H atom transfer from adsorbed C$_{2}$H$_{5}$ to the Si-terminated CoSi$_{2}$(111) surface, leaving CH$_{3}$CH* was studied in RPBE//rev-vdW-DF2 (remark: not checked against measurements), where its reaction energy at infinite separation of the adsorbed species equals 0.40 eV.
the Y + Lu system (two neutral atoms in free space) (interaction energy as a fraction of the bare internuclear repulsion, lowest state identified) was studied in scalar-relativistic r2SCAN (remark: not checked against measurements), where its screening function at r = 1.4 Å equals 0.00134, its screening function at r = 1.5 Å equals 0.000940, its screening function at r = 1.6 Å equals 0.000657, its screening function at r = 1.8 Å equals 0.000314, its screening function at r = 2 Å equals 0.000123 and its screening function at r = 2.2 Å equals 2.83e-05.
Within r2SCAN+rVV10, a shorted capacitor of polar (Pca21) Hf0.5Zr0.5O2 (001) between Ti-ended TiN(111) electrodes (8 cation planes thick, ordered alloy, at +2% biaxial strain, rock-salt TiN strained to fit the film, abrupt single-domain model, polarization counted from cubic fluorite, planes counted from the interface that the polarization points away from) (remark: not checked against measurements) is found to have an out-of-plane polar cation–anion displacement in cation layer 2 of 0.23 Å, an out-of-plane polar cation–anion displacement in cation layer 3 of 0.24 Å, an out-of-plane polar cation–anion displacement in cation layer 4 of 0.24 Å, an out-of-plane polar cation–anion displacement in cation layer 5 of 0.24 Å, an out-of-plane polar cation–anion displacement in cation layer 6 of 0.23 Å and an out-of-plane polar cation–anion displacement in cation layer 7 of 0.22 Å.
a free-standing rock-salt (Fm-3m) AlN(100) slab with 6 cation layers (clean slab) was studied in r2SCAN+rVV10 (remark: this method missed its lab check), where its percent change in the distance between cation planes 1 and 2 with respect to the bulk (counting inward from each surface and averaging the two) equals -1.7 %, its percent change in the distance between cation planes 2 and 3 with respect to the bulk (counting inward from each surface and averaging the two) equals 0.3 % and its percent change in the distance between cation planes 3 and 4 with respect to the bulk (counting inward from each surface and averaging the two) equals -0.1 %.